Simulation summary

PBE+D3(BJ) predicts that As2Cl2MoTa (space group Cm) (+2.4% [001] uniaxial strain) has a N(E) within ~0.2 eV of E_F of 0.493 states/eV per atom, a total energy per atom referenced to zero strain of 7.559 meV/atom and a uniaxial tensile stress (negative in compression) of 2.712 GPa.
optB86b-vdW gives Ge4Ni3Pd (space group Pm) (-2.4% biaxial strain parallel to (010), zero out-of-plane strain) a N(E) within ~0.2 eV of E_F of 0.268 states/eV per atom.
DFT-PBEsol predicts that Br2LaN2V (space group Pmm2) (at the lattice parameters of LaNbN2Br2) (remark: doubtful) has a N(E) within ~0.2 eV of E_F of 0.155 states/eV per atom.
rev-vdW-DF2 predicts that Cu3GeO4 (space group Cm) has a N(E) within ~0.2 eV of E_F of 0.525 states/eV per atom.